DFT results

a search for surface states (r2SCAN+rVV10) predicts that cadmium beryllium sulfide (Cd₃BeS₄) (space group I4̄2m, tetragonal) (remark: may differ on a face or cut of like energy) has a computed reach of empty surface states into the gap of 0.00 eV, a computed reach of filled surface states into the gap of 0.01 eV and a computed part of the gap that surface states fill of 0.01 eV. a search for surface states (r2SCAN) gives cubic lead titanate (remark: the crystal distorts in a learned potential) a computed reach of empty surface states into the gap of 0.02 eV, a computed reach of filled surface states into the gap of 0.00 eV and a computed part of the gap that surface states fill of 0.02 eV. a search for surface states (r2SCAN) predicts that magnesium telluride (MgTe) (space group F4̄3m, cubic) has a computed reach of empty surface states into the gap of 0.01 eV, a computed reach of filled surface states into the gap of 0.00 eV and a computed part of the gap that surface states fill of 0.01 eV. a search for surface states (r2SCAN+rVV10) gives chalcopyrite magnesium silicon phosphide (remark: may differ on a face or cut of like energy) a computed reach of empty surface states into the gap of 0.16 eV, a computed reach of filled surface states into the gap of 0.00 eV and a computed part of the gap that surface states fill of 0.16 eV. a search for surface states (r2SCAN+rVV10) predicts that CdSnSbP (space group Cc) (remark: may differ on a face or cut of like energy; a learned potential puts a cut that couldn't be used 0.09 J/m² lower; a narrow gap among heavy atoms, without spin-orbit coupling) has a computed reach of empty surface states into the gap of 0.00 eV, a computed reach of filled surface states into the gap of 0.00 eV and a computed part of the gap that surface states fill of 0.00 eV. a search for surface states (r2SCAN) gives SrNb2O6 (space group P21/c) a computed reach of empty surface states into the gap of 0.00 eV, a computed reach of filled surface states into the gap of 0.44 eV and a computed part of the gap that surface states fill of 0.44 eV. a search for surface states (r2SCAN) predicts that hafnium tantalum nitride (HfTaN₃) (space group Pnma, orthorhombic) has a computed reach of empty surface states into the gap of 0.00 eV, a computed reach of filled surface states into the gap of 0.00 eV and a computed part of the gap that surface states fill of 0.00 eV. a search for surface states (r2SCAN) gives magnesium cadmium oxide (MgCd₃O₄) (space group P4̄3m, cubic) a computed reach of empty surface states into the gap of 0.00 eV, a computed reach of filled surface states into the gap of 0.26 eV and a computed part of the gap that surface states fill of 0.26 eV. a search for surface states (r2SCAN) predicts that Pb6GeO8 (space group F-43m) has a computed reach of empty surface states into the gap of 0.00 eV, a computed reach of filled surface states into the gap of 0.14 eV and a computed part of the gap that surface states fill of 0.14 eV. a search for surface states (r2SCAN) gives defect chalcopyrite zinc gallium selenide (remark: may differ on a face or cut of like energy) a computed reach of empty surface states into the gap of 0.00 eV, a computed reach of filled surface states into the gap of 0.69 eV and a computed part of the gap that surface states fill of 0.69 eV. a search for surface states (r2SCAN+rVV10) gives luzonite Ga3AlAs4 (space group P-43m) a computed reach of empty surface states into the gap of 0.17 eV, a computed reach of filled surface states into the gap of 0.00 eV and a computed part of the gap that surface states fill of 0.17 eV. a search for surface states (r2SCAN) predicts that cubic boron arsenide (space group F4̄3m, cubic) has a computed reach of empty surface states into the gap of 0.90 eV, a computed reach of filled surface states into the gap of 0.00 eV and a computed part of the gap that surface states fill of 0.90 eV. a search for surface states (r2SCAN) gives indium gallium phosphide (InGa₂P₃) (space group Cc, monoclinic) (remark: may differ on a face or cut of like energy) a computed reach of empty surface states into the gap of 0.31 eV, a computed reach of filled surface states into the gap of 0.00 eV and a computed part of the gap that surface states fill of 0.31 eV. a search for surface states (r2SCAN+rVV10) gives thallium magnesium tin selenide (Tl₂MgSnSe₄) (space group I4̄2m, tetragonal) (remark: may differ on a face or cut of like energy; a narrow gap among heavy atoms, without spin-orbit coupling) a computed reach of empty surface states into the gap of 0.00 eV, a computed reach of filled surface states into the gap of 0.00 eV and a computed part of the gap that surface states fill of 0.00 eV. a search for surface states (r2SCAN) predicts that dolomite-type barium titanium borate (space group R3̄, rhombohedral) (remark: may differ on a face or cut of like energy) has a computed reach of empty surface states into the gap of 0.01 eV, a computed reach of filled surface states into the gap of 0.37 eV and a computed part of the gap that surface states fill of 0.38 eV. a search for surface states (r2SCAN) gives YGaN2 (space group Pna21) (remark: may differ on a face or cut of like energy) a computed reach of empty surface states into the gap of 0.22 eV, a computed reach of filled surface states into the gap of 0.16 eV and a computed part of the gap that surface states fill of 0.38 eV. a search for surface states (r2SCAN) gives magnesium hafnium nitride (MgHfN₂) (space group I4₁/amd, tetragonal) (remark: may differ on a face or cut of like energy) a computed reach of empty surface states into the gap of 0.00 eV, a computed reach of filled surface states into the gap of 0.20 eV and a computed part of the gap that surface states fill of 0.20 eV. a search for surface states (r2SCAN+rVV10) predicts that MgHgCd2Se4 (space group I-42m) (remark: may differ on a face or cut of like energy) has a computed reach of empty surface states into the gap of 0.00 eV, a computed reach of filled surface states into the gap of 0.02 eV and a computed part of the gap that surface states fill of 0.02 eV. a search for surface states (r2SCAN) predicts that orthorhombic thallium(I) nitrate (remark: may differ on a face or cut of like energy) has a computed reach of empty surface states into the gap of 0.00 eV, a computed reach of filled surface states into the gap of 0.06 eV and a computed part of the gap that surface states fill of 0.06 eV. a search for surface states (r2SCAN) predicts that calcium titanium oxide (CaTi₂O₅) (space group Pmmn, orthorhombic) (remark: may differ on a face or cut of like energy) has a computed reach of empty surface states into the gap of 0.00 eV, a computed reach of filled surface states into the gap of 0.40 eV and a computed part of the gap that surface states fill of 0.40 eV. a search for surface states (r2SCAN) predicts that Zr₃SiO₈ (space group I4̄2m, tetragonal) (remark: may differ on a face or cut of like energy) has a computed reach of empty surface states into the gap of 0.10 eV, a computed reach of filled surface states into the gap of 0.25 eV and a computed part of the gap that surface states fill of 0.35 eV. a search for surface states (r2SCAN) gives Ag₂MgGeTe₄ (space group I4̄2m, tetragonal) (remark: a narrow gap among heavy atoms, without spin-orbit coupling) a computed reach of empty surface states into the gap of 0.00 eV, a computed reach of filled surface states into the gap of 0.00 eV and a computed part of the gap that surface states fill of 0.00 eV. a search for surface states (r2SCAN) predicts that LaYO₂(O₂) (space group Cm, monoclinic) has a computed reach of empty surface states into the gap of 0.25 eV, a computed reach of filled surface states into the gap of 0.31 eV and a computed part of the gap that surface states fill of 0.57 eV. a search for surface states (r2SCAN+rVV10) gives chalcopyrite copper gallium telluride (remark: may differ on a face or cut of like energy) a computed reach of empty surface states into the gap of 0.00 eV, a computed reach of filled surface states into the gap of 0.00 eV and a computed part of the gap that surface states fill of 0.00 eV. a search for surface states (r2SCAN+rVV10) predicts that cadmium beryllium selenide (Cd₃BeSe₄) (space group P4̄3m, cubic) has a computed reach of empty surface states into the gap of 0.00 eV, a computed reach of filled surface states into the gap of 0.07 eV and a computed part of the gap that surface states fill of 0.07 eV. a search for surface states (r2SCAN) gives mercury beryllium telluride (HgBeTe₂) (space group I4̄2d, tetragonal) (remark: may differ on a face or cut of like energy) a computed reach of empty surface states into the gap of 0.00 eV, a computed reach of filled surface states into the gap of 0.00 eV and a computed part of the gap that surface states fill of 0.00 eV. a search for surface states (r2SCAN) gives scheelite-type lutetium orthovanadate a computed reach of empty surface states into the gap of 0.01 eV, a computed reach of filled surface states into the gap of 0.00 eV and a computed part of the gap that surface states fill of 0.01 eV. a search for surface states (r2SCAN) gives gallium aluminum antimonide (Ga₇AlSb₈) (space group F4̄3m, cubic) (remark: a narrow gap among heavy atoms, without spin-orbit coupling) a computed reach of empty surface states into the gap of 0.00 eV, a computed reach of filled surface states into the gap of 0.00 eV and a computed part of the gap that surface states fill of 0.00 eV. a search for surface states (r2SCAN) gives Y₄O₄S₃ (space group Amm2, orthorhombic) a computed reach of empty surface states into the gap of 0.28 eV, a computed reach of filled surface states into the gap of 0.11 eV and a computed part of the gap that surface states fill of 0.39 eV. a search for surface states (r2SCAN+rVV10) gives GaAl4Sb5 (space group Imm2) (remark: may differ on a face or cut of like energy) a computed reach of empty surface states into the gap of 0.49 eV, a computed reach of filled surface states into the gap of 0.00 eV and a computed part of the gap that surface states fill of 0.49 eV. a search for surface states (r2SCAN) gives LiNbO3-type zinc metatitanate (space group R3c, rhombohedral) (remark: a learned potential puts a cut that couldn't be used 0.18 J/m² lower) a computed reach of empty surface states into the gap of 0.14 eV, a computed reach of filled surface states into the gap of 0.37 eV and a computed part of the gap that surface states fill of 0.51 eV. a search for surface states (r2SCAN+rVV10) predicts that Ag₂MgSiS₄ (space group I4̄2m, tetragonal) has a computed reach of empty surface states into the gap of 0.00 eV, a computed reach of filled surface states into the gap of 0.00 eV and a computed part of the gap that surface states fill of 0.00 eV.